r2SCAN gives TiNbGaAl (Pmmm) (+2% biaxial (100) strain at constant perpendicular cell length) a density of states within about 0.2 eV of the Fermi level of 0.539 states/eV per atom, a mean Fermi velocity of 4.967 10⁵ m/s, an energy relative to the unstrained cell of 11.67 meV/atom and a mean in-plane stress, positive in tension of 5.467 GPa.
LAK predicts that Ti₂Cr (Cmcm) (under biaxial strain of -1.5% in the (001) plane) has a density of states within about 0.2 eV of the Fermi level of 1.195 states/eV per atom.